TlPb₂Nb₃O₁₀ [Pmc2₁, No. 26] / r2SCAN meta-GGA / volume: 15.0 Å³ per atom
K₂BaMgPt [P4/nmm, No. 129] / r2SCAN meta-GGA / volume: 46.8 Å³ per atom
LiYGe [Pnma, No. 62] / r2SCAN meta-GGA / volume: 20.0 Å³ per atom
Ca₂PdIn [Fm3̄m, No. 225] / r2SCAN meta-GGA / volume: 24.9 Å³ per atom
CsWB₃O₈ [P1, No. 1] / r2SCAN meta-GGA / volume: 15.5 Å³ per atom
H₂B₂P₂O₇ [C2, No. 5] / r2SCAN meta-GGA / volume: 11.1 Å³ per atom
KPH2 [Imm2] / r2SCAN meta-GGA / volume: 20.3 Å³ per atom
BaCuP [P63/mmc] / r²SCAN+rVV10 / volume: 23.0 Å³ per atom